Computed values

crystal, case, method, remark, log10 of the binding constant at 25 °C
reaction of [Ca(H2O)9]²⁺ with HPO4²⁻ in water to give [Ca(HPO4)(H2O)7] and 2 H2O, "ligand, in any protonation state: phosphate", LC-ωPBE-D3(BJ)/SMD//B3LYP-D4 with no outer waters, the same calculation in ωB97M-V/SMD missed its lab check; the method's mean absolute error on like measurements is 8.8 log units, 12.8
formation of [Au(NH3)(H2O)3]³⁺ from [Au(H2O)4]³⁺ and NH3 in water with loss of H2O, -, r²SCAN-D4/SMD//B3LYP-D4 with no outer waters, the same calculation in ωB97M-V/SMD missed its lab check; the method's mean absolute error on like measurements is 8.8 log units, 22.6
formation of [Ga(C3H4N2)2(H2O)4]³⁺ from [Ga(C3H4N2)(H2O)5]³⁺ and C3H4N2 in water with loss of H2O, "ligand, in any protonation state: pyrazole", LC-ωPBE-D3(BJ)/SMD//B3LYP-D4 with no outer waters, the same calculation in ωB97M-V/SMD missed its lab check; the method's mean absolute error on like measurements is 8.8 log units, 4.4
reaction of [Cd(H2O)7]²⁺ with C4H4O6²⁻ in water to give [Cd(C4H4O6)(H2O)5] and 2 H2O, "ligand, in any protonation state: L-tartrate", LC-ωPBE-D3(BJ)/SMD//B3LYP-D4 with no outer waters, the same calculation in ωB97M-V/SMD missed its lab check; the method's mean absolute error on like measurements is 8.8 log units, 7.1